Simulation summary

orthorhombic CuInSbS₄ (space group Imma, No. 74) was studied in DFT-r2SCAN, where its near-Fermi-level density of states (DOS, window half-width ≈ 0.4 eV) equals 0.283 states/eV per atom.
Within DFT-PBEsol, a neutral Ta-on-V antisite in Ta2V3W (space group R-3m) (24-atom cell) is found to have a near-Fermi-level density of states (DOS, window half-width ≈ 0.4 eV) of 0.689 states/eV per atom.
orthorhombic BeCdSi₂P₄ (space group Ama2, No. 40) was studied in DFT-HSE06, where its near-Fermi-level density of states (DOS, window half-width ≈ 0.4 eV) equals 0.062 states/eV per atom.
In at the Sn position in tetragonal Mg₉GaSn₂ (space group P4/mmm, No. 123) (on 1 of 8 sublattice sites) was studied in DFT-HSE06, where its near-Fermi-level density of states (DOS, window half-width ≈ 0.4 eV) equals 0.331 states/eV per atom.
tetragonal Cr₂Co₅Ir (space group I4/mmm, No. 139) was studied in HISS (remark: doubtful: the cell isn't fully relaxed), where its near-Fermi-level density of states (DOS, window half-width ≈ 0.4 eV) equals 0.251 states/eV per atom, its spin polarization around the Fermi energy equals -19.15 % and its highest spin magnetic moment among all atomic sites equals 3.233 μ_B.
Within vdW-DF3-opt1, a neutral Sb vacancy in BaAu2SnSb (space group I-4m2) (25-atom cell) is found to have a near-Fermi-level density of states (DOS, window half-width ≈ 0.4 eV) of 0.469 states/eV per atom.
A neutral missing In atom in tetragonal Ce₂InGe₂ (space group P4/mbm, No. 127) (simulation box of 30 atoms) was studied in DFT-r2SCAN, where its near-Fermi-level density of states (DOS, window half-width ≈ 0.4 eV) equals 0.888 states/eV per atom, its spin polarization around the Fermi energy equals 55.58 %, its total magnetization of the cell equals 11.92 μ_B and its highest spin magnetic moment among all atomic sites equals 0.909 μ_B.
hexagonal Zr₃CN₂ (space group P6̄m2, No. 187) was studied in DFT-PBEsol, where its near-Fermi-level density of states (DOS, window half-width ≈ 0.4 eV) equals 0.261 states/eV per atom.
Within DFT-r2SCAN, Rh substituting for Co (11-fold site) in FeCo2Ge2 (space group Pmma) (1 in 12) is found to have a near-Fermi-level density of states (DOS, window half-width ≈ 0.4 eV) of 0.602 states/eV per atom, a spin polarization around the Fermi energy of -33.03 %, a total magnetization of the cell of 22.24 μ_B and a highest spin magnetic moment among all atomic sites of 2.863 μ_B.
Within r2SCAN+SOC, Ta at the Sc position in hexagonal ScTe (space group P6₃/mmc, No. 194) (on 1 of 16 sublattice sites) is found to have a near-Fermi-level density of states (DOS, window half-width ≈ 0.4 eV) of 0.676 states/eV per atom.
Within mBEEF, cubic UNi₄Sn (space group F4̄3m, No. 216) is found to have a near-Fermi-level density of states (DOS, window half-width ≈ 0.4 eV) of 1.199 states/eV per atom, a spin polarization around the Fermi energy of 49.83 % and a highest spin magnetic moment among all atomic sites of 1.399 μ_B.
monoclinic Ga₆N₅As (space group Cm, No. 8) was studied in DFT-HSE06, where its near-Fermi-level density of states (DOS, window half-width ≈ 0.4 eV) equals 0.024 states/eV per atom.
A neutral Co antisite on the Ga site (8-fold site) in tetragonal FeCo₄Ga₃ (space group P4/mmm, No. 123) (simulation box of 32 atoms) was studied in DFT-PBEsol, where its near-Fermi-level density of states (DOS, window half-width ≈ 0.4 eV) equals 0.680 states/eV per atom, its spin polarization around the Fermi energy equals -21.40 % and its highest spin magnetic moment among all atomic sites equals 2.807 μ_B.
Within OFR2, Mn at the Fe position (next to 8 Fe and 4 Ge) in tetragonal Fe₆GeSi (space group P4/mmm, No. 123) (on 1 of 24 sublattice sites) is found to have a near-Fermi-level density of states (DOS, window half-width ≈ 0.4 eV) of 0.678 states/eV per atom, a spin polarization around the Fermi energy of -38.82 %, a total magnetization of the cell of 51.31 μ_B and a highest spin magnetic moment among all atomic sites of 2.512 μ_B.
Pb at the Mo position in monoclinic Zr₆MoAg (space group C2/m, No. 12) (on 1 of 4 sublattice sites) was studied in vdW-DF-cx, where its near-Fermi-level density of states (DOS, window half-width ≈ 0.4 eV) equals 1.085 states/eV per atom.
rhombohedral Hf₅TiN₆ (space group R32, No. 155) was studied in DFT-HSE06, where its near-Fermi-level density of states (DOS, window half-width ≈ 0.4 eV) equals 0.220 states/eV per atom.